Calculated properties

Ti4N3 (I4/mmm), (100) surface, 6.3 Å film; r2SCAN; surface energy 1.63 J/m2
LiInSi2O6 clinopyroxene, (001) surface plane, 7.6 Å film; r2SCAN; surface energy 1.58 J/m2
Al5P2As2Sb (Cm), (010) surface, 6.0 Å film; HSE06; surface energy 0.85 J/m2
SrIn2SnO6 (R-3), (11-20) surface plane, 8.3 Å film; HSE06; surface energy 1.05 J/m2
Ag2Cu2In (R-3m), (10-11) surface plane, 10.0 Å film; SG4 (remark: doubtful: it includes the strain energy of another functional's geometry); surface energy 0.64 J/m2
Fe7GaAl4 (P-3m1), (10-10) surface plane, 3.5 Å film; LDA (remark: doubtful: it includes the strain energy of another functional's geometry); surface energy 2.79 J/m2
InAlBP3 (P3m1), (11-20) surface, 3.7 Å film; r2SCAN+D4 (remark: doubtful: it includes the strain energy of another functional's geometry); surface energy 0.50 J/m2
ordered SrS0.2Se0.8 (I4/mmm), (100) surface plane, 8.7 Å film; r2SCAN+SOC; surface energy 0.81 J/m2